Compound & Symmetry & System & Functional & Result \\
\hline
PbCd5S2Se4 & Cm & -1.5% uniaxial strain along [010] & DFT-PBEsol & effective mass of electrons 0.20 m_e \\
alpha-aluminum orthophosphate & - & biaxial ε$_∥$ = -0.8%, (0001) plane & PBE0@PBE & calculated direct band gap 8.514 eV \\
SnGe & No. 156 & - & DFT-PBE & bulk modulus B 45 GPa \\
MoMnTaP$_3$ & No. 146 & - & SevenNet-0 (machine-learned potential) & G$_{VRH}$ 54.86 GPa; modulus of elasticity (Hill average) 147.9 GPa; single-crystal elastic constant C11 181.3 GPa; single-crystal elastic constant C12 117.0 GPa; single-crystal elastic constant C13 155.2 GPa; single-crystal elastic constant C33 358.6 GPa \\